At the r²SCAN level, a sheet of InSbSe3 (remark: doubtful) shows an ionization potential (IP) of 6.08 eV.
At the PBE level, the vacancy-ordered double perovskite cesium hexabromoplatinate (110) surface (11.7 Å film) shows an ionization potential (IP) of 6.31 eV.
At the revPBE+D3(BJ) level, a free-standing 2D crystal of trigonal MgCd2Cl6 (P-31m, no. 162) (2 layers) shows an ionization potential (IP) of 8.01 eV.
According to vdW-DF-C09, a free-standing 2D crystal of orthorhombic WMoSTe3 (Pmc2_1, no. 26) (1 layer) (remark: doubtful) has an ionization potential (IP) of 4.79 eV.
At the PW91 level, the orthorhombic InGa2N3 (100) surface (Cmc2_1, no. 36) (5.0 Å film) shows an ionization potential (IP) of 5.87 eV.
At the HSE06@PBE level, the antifluorite sodium oxide (111) surface (16.0 Å film) shows an ionization potential (IP) of 4.34 eV.
At the PBEsol level, the orthorhombic InGaAlAs3 (010) surface (Imm2, no. 44) (6.2 Å film) shows an ionization potential (IP) of 5.05 eV.
At the LDA level, the pyrite-type zinc diselenide (110) surface (6.7 Å film) shows an ionization potential (IP) of 5.31 eV.